Calculated properties

Within B3LYP-D4/C-PCM, the intermediate in the aqueous cleavage of the Al-N bond of AlCl2(H2O)-NH2 (a cluster model of AlN) by HF (3 further explicit waters, etchant at 1 mol/L, a path on which the metal first binds the new group; at this point: with the bond whole and a new group other than water on the metal) is found to have an interatomic distance r(Al-N) for the bond to the departing group of 2.012 Å, a length of the new Al-F bond of 1.779 Å and an entering group–reaction centre–leaving group bond angle of 91 deg.
the reaction Al(dmap)(CH3)* → Al(dmap)* + CH3* on Al-terminated Ni2Al3(10-11) (dmap: 1-dimethylamino-2-propoxide) was studied in RPBE//rev-vdW-DF2, where its activation barrier relative to the adsorbed reactant equals 0.88 eV.
the formation of CoCl* and Cl* from CoCl₂* on the Al/Co-terminated CoAl(110) slab at an initial coverage of 17.6 Co* per nm² (slab cell with a surface area of 0.91 nm²) was studied in RPBE//rev-vdW-DF2 (remark: the barrier may be too high, as the path starts above the reactants' lowest state; may include the slab's own magnetism), where its transition-state energy referenced to the vapour-phase reactant equals -1.95 eV.
An O atom (bonded to 1 In, 2 Ga and 1 Zn; 3.99 Å from the defect) at an O vacancy (charge +2; the missing O was bonded to 1 In and 2 Ga; nearest metals Ga at 1.9 Å, Ga at 2.3 Å, In at 2.5 Å, In at 3.0 Å and Ga at 3.2 Å) in amorphous InGaZnO_x (In/Ga/Zn molar ratio 2/3/1) was studied in HSE06 on r2SCAN geometries (remark: such values missed their lab check; a learned potential made the glass), where its C_Q (e²qQ/h) of ¹⁷O equals 1.88 MHz.
an extra He atom in amorphous TiN (mean over cells, without zero-point energy) was studied in PBEsol on rescaled r2SCAN geometries (remark: not checked against measurements; for H in metallic glasses such barriers are mostly above the measured ones; a learned potential made the glass), where its activation energy for helium permeation per atom, relative to the gas equals 2.89 eV and its activation energy of the diffusion coefficient equals 2.04 eV.
Within r2SCAN on r2SCAN+rVV10 geometries, a free-standing (100) film of 6 cation layers cut from polar orthorhombic (Pca21) ZrO2 (polar axis c, with 1 NH3 taken up on each face per 26 Å² cell) (remark: not checked against measurements; the bare film is only metastable) is found to have an E_ads per NH₃ on the clean slab (negative if exothermic) of -1.048 eV.
Ga-doped polar orthorhombic ZrO₂ (Pca2₁) with Ga on 6.25% of cation sites and charge-compensating vacancies on 1.56% of O sites (biaxially strained (-2%) (001) film, single Zr₃₀Ga₂O₆₃ SQS, coherent polarization reversal through the tetragonal structure) was studied in r2SCAN (remark: not checked against measurements), where its polarisation switching barrier equals 44.8 meV per formula unit, its energy offset of the reversed-polarization state from the starting state, without dopant migration equals 39.7 meV per formula unit and its half the switched polarization along c equals 49.9 μC cm⁻².
One impact of a neutral 50 eV Ar atom on α-quartz SiO2(0001) with 9.7 geminal silanols per nm², after adding 2.8 HCl per nm² (incident along the normal, on a line that passes 1.88 Å from Cl 2.1 Å above the top and 0.48 Å from H 0.6 Å above the top, slab at 0 K, at the moment of the greatest force on the projectile) was studied in r2SCAN+rVV10 on r2SCAN geometries (remark: not checked against measurements; one trajectory, not a mean), where its potential energy V (zero for the slab at rest with the projectile far away) equals 14.72 eV.
The etch step (*Si)Ge(OH)3 + H2O(g) + H2O(g) → *SiH + Ge(OH)4(g) + H2O(g) (H2O breaking the last Ge-Si back bond, with a second H2O as the proton's relay; once the site has reacted with 2 H2O) on (100) surface of Si₀.₅Ge₀.₅ in the 2×1 reconstruction with one H at each end of every dimer (reacting Ge initially has nearest neighbors O at 1.78, 1.79 and 1.80 Å and Si at 2.40 Å and loses its bond to the one at 2.40 Å, 1.22 nm² cell) was studied in transition-state theory on HSE06-D3(BJ)//r2SCAN+rVV10 with a CCSD(T) cluster correction (remark: r2SCAN+rVV10 missed its lab check on barriers; one random arrangement of the alloy; the relay never takes the proton), where its log10 of the rate constant in s⁻¹ for passage from the adsorbed state through the TS at 25 °C equals -23.6, its log10 of the rate constant in s⁻¹ for passage from the adsorbed state through the TS at 250 °C equals -8.2 and its log10 of the rate constant in s⁻¹ for passage from the adsorbed state through the TS at 600 °C equals -0.1.
An O atom (bonded to 2 In and 1 Ga; 2.70 Å from the defect) at interstitial H (charge -1; as H on metal; nearest metals In at 1.8 Å, In at 1.9 Å, In at 2.7 Å, In at 3.0 Å and Zn at 3.2 Å) in amorphous InGaZnO_x (In/Ga/Zn molar ratio 3/2/1) was studied in HSE06 on r2SCAN geometries (remark: such values missed their lab check; a learned potential made the glass; usually not the lowest form at this charge), where its C_Q (e²qQ/h) of ¹⁷O equals 4.82 MHz.
Within PBE0-D3(BJ) on r2SCAN+rVV10 geometries, the reaction Si-H + HBr → Si-Br + H2 of one molecule with one Si-H bond in hydrogenated amorphous silicon, with 10% H (modelled as H12Si108) (at one 1.49 Å bond picked for a low transition state, with the attacked Si bonded to H at 1.49, Si at 2.37, Si at 2.42 and Si at 2.48 Å, and the leaving H to 1 Si) (remark: barely checked against measurements; a learned potential made the glass; other bonds change too; probably about 0.2 eV too low, to judge by coupled cluster on molecules; the highest of 3 saddles; a higher saddle may lie on the way; the gap nearly closes, so one determinant may be unreliable) is found to have an activation energy relative to the molecule's lowest-energy state next to the bond of 0.42 eV.
Within RPBE, a single Ti adatom at a close-packed step on vicinal Ni(100) (remark: the same calculation in r2SCAN+rVV10 missed its lab check on barriers) is found to have a hop barrier on the terrace at the top of the step of 0.636 eV, a diffusion barrier for hopping along the lower step edge of 0.377 eV, an activation energy for hopping down over the step edge, starting at the upper edge of 1.175 eV, an additional step-edge barrier for hopping down, taken as descent saddle energy minus terrace saddle energy of 0.718 eV, an E_a for step descent by exchange (initial state at the upper step edge) of 0.457 eV and an Ehrlich–Schwoebel barrier for exchange (step-descent saddle energy minus terrace saddle energy) of 0.000 eV.
Within ωB97M-V/C-PCM//B3LYP-D4, aqueous-phase scission of the scandium–nitrogen bond in ScF₂(H₂O)-NHSc(OH)₂(H₂O) (a molecular model for ScN) by HF (microsolvated by 3 extra waters, 1 mol/L etchant, metal binds the entering ligand first) (remark: this method missed its lab check; the change with temperature is unreliable; the metal has fewer neighbors than in many solids, so may react far more easily than its film; the metal may hold too few waters; ωB97M-V's barriers on metals are below measured ones; forms with a further bridge, which can be much lower, were left out) is found to have a log10 of the Eyring rate constant per bond (s⁻¹) at 80 °C and 1 M etchant of 4.1.
a Si dangling bond (backed by three Si) near the interface of Al2O3 on Si(001) (0.5 Å into the Si from interface 2, the lower (001) face of Si against Al2O3, total charge 0, reaction: Si-H + H′2 → Si-H′ + HH′) was studied in r2SCAN (remark: one path at one site in one model; the same calculation in HSE06 missed its lab check), where its activation energy of the forward reaction equals 2.57 eV, its activation energy for the reverse reaction, E_a,r equals 2.47 eV and its ΔE_rxn equals 0.10 eV.
A Si dangling bond (backed by two Si and one Ge, a model of the Pb1 centre) near the interface of SiO₂ on Si₀.₇₅Ge₀.₂₅(001) with the in-plane lattice parameter of the Si₀.₇₅Ge₀.₂₅ fixed to that of Si (1.0 Å into the Si0.75Ge0.25 from interface 1, total charge 0, reaction: Si-F + H2O → Si-OH + HF) was studied in r2SCAN + transition-state theory with a kT/h prefactor (remark: one path at one site in one model; a higher saddle may be missing; not checked against measurements), where its order of magnitude, log10(k/s⁻¹), of the forward rate with zero-point vibrational energy correction at 125 °C equals -4.9, its order of magnitude, log10(k/s⁻¹), of the forward rate with zero-point vibrational energy correction at 400 °C equals 2.6, its log10 of the ZPE-corrected reverse rate constant in s⁻¹ at 125 °C equals -0.2 and its log10 of the ZPE-corrected reverse rate constant in s⁻¹ at 400 °C equals 5.4.
Ca on Ga's site next to Si on Ga's site in β-Ga2O3 in C2/m (charge 0, at a 6-fold site of Ga and a 4-fold site of Ga, C1 symmetry) was studied in r2SCAN, where its average distance between the defect Si atom and 4 neighboring O atoms equals 1.643 Å and its total spin magnetic moment equals 0 μB.
One impact of a neutral 25 eV Ar atom on reconstructed bare β-Si₃N₄(0001) (normal incidence, aimed at a point 0.1 Å from the middle of the widest gap between the top atoms, trajectory passing 0.24 Å from N 1.7 Å below the top and 1.54 Å from Si 1.9 Å below the top, slab at 0 K, depth measured down from the host's highest atom, negative above it) was studied in r2SCAN molecular dynamics (remark: one trajectory, not a mean), where its projectile depth after 70.8 fs equals 0.84 Å, its projectile depth after 98.5 fs equals 0.40 Å, its projectile depth after 135 fs equals -0.62 Å, its projectile depth after 151.8 fs equals -1.22 Å, its projectile depth after 167.9 fs equals -1.81 Å and its projectile depth after 201.4 fs equals -3.09 Å.
V migration by the vacancy mechanism in RhAl in Pm-3m (on Al's site, paired with a vacancy of Al) was studied in PBEsol on r2SCAN geometries (remark: not checked against measurements; activation energies built on it missed their lab check), where its migration barrier in all three dimensions equals 2.90 eV and its energy of the highest solute–vacancy exchange transition state above the lowest-energy solute–vacancy pair equals 2.90 eV.
Si-doped InSb (F-43m, 2.3×10²⁰ cm⁻³, 1.56% of In sites substituted) (neutral dopants in a periodic supercell, lattice constants fixed at the undoped r2SCAN+rVV10 values, without SOC) was studied in LAK on r2SCAN geometries (remark: not checked against measurements), where its calculated host E_g without dopants equals 0.346 eV.
Within HSE06, interstitial B in CaF2 in Fm-3m (in the lowest form on its migration path) (remark: a rival form or path lies close; the supercell may bias an open shell's anisotropy; not checked against measurements) is found to have a minimum principal component of the elastic dipole tensor, charge state -1, Fermi level at the valence band maximum (positive for expansion) of 9.5 eV, an elastic dipole tensor, middle principal component, q = -1, E_F at VBM, positive if the defect expands the lattice of 14.3 eV and a highest elastic dipole principal value for the defect with charge -1, Fermi level at the top of the valence band (expansion positive) of 14.3 eV.
Within PBEsol ΔSCF on r2SCAN+rVV10 geometries, a surface Ge atom (bonded to 3 Ge, and to Hf of the adsorbate; 0.4 Å below the adsorbate-free surface's top heavy atom) beside the adsorbed product of the step Hf(NMe2)3* → Hf(NMe2)2* + NMe2* (earlier: Hf(NMe2)4 dissociates at its bond to NMe2) on bare (100)-oriented germanium surface with asymmetric dimers in a primitive (2×2) pattern (areal coverage of 0.78 per square nanometer) (remark: its lab check passed, but had no case like this; a 3p hole stands in for the 3d one; the product may have lower forms) is found to have a Ge 3d5/2 binding energy (referenced to the vacuum level of the adsorbate-free surface, calibrated to one measured line) of 33.58 eV and a ΔBE(Ge 3d5/2) vs. the substrate peak of -0.25 eV.
Within r2SCAN + T-matrix and Boltzmann transport, As on Te's site in ZnTe in F-43m (charge -1, no free-carrier scattering) (remark: this method missed its lab check on dopants that give free carriers; the defect's scattering is probably a little low) is found to have a number density of defects degrading the 300 K lattice thermal conductivity by 10% of 1e+20 cm⁻³.
Within LDA, m-ZrO₂ (space group P21/c) with substitutional Sc at 3.12% of cation sites and H at 1.56% of anion sites (zero stress, one Zr₃₁ScO₆₃H special quasirandom structure (SQS)) (remark: not checked against measurements) is found to have an energy referenced to the polar Pca21 structure of -41.3 meV per formula unit.
Within r2SCAN ΔSCF on r2SCAN+rVV10 geometries, a Cl atom (in BCl2; bonded to B, and to Ti of the surface; one of 2 alike) of the adsorbed product of the step BCl3 → BCl2* + Cl* on bare TiN(100) (coverage 0.86 per nm²) (remark: not checked against measurements; the product may have lower forms) is found to have a ΔBE(Cl 2p3/2) vs. Cl bonded to B in BCl₃(g) (adsorbate-free surface work function Φ added) of -4.44 eV, a Cl 2p3/2 BE shift, initial-state part (adsorbate-free surface WF added, reference: Cl bonded to B in gas-phase BCl₃) of -1.70 eV and a Cl 2p3/2 BE shift due to final-state effects, referenced to Cl bound to B in BCl₃ vapor (WF of the adsorbate-free surface added to the BE) of -2.74 eV.